First-principles data

Task: estimate the B3LYP-D4/C-PCM with no outer waters result for Cu(C₃H₄N₂)(H₂O)₄²⁺ (aq) (square pyramidal, doublet, ligand bound by 1 ring N, protonated at ring N; ligand, in any protonation state: imidazole).
Answer: bond length from Cu to the ligand's ring N 1.955 Å, shortest bond length from Cu to water 2.023 Å and longest bond length from Cu to water 2.239 Å